Th3P4-type Hf3N4 by r²SCAN0 -> calculated lowest direct bandgap 2.90 eV; vs observed: band gap = 1.8 eV (cubic (c-Hf3N4))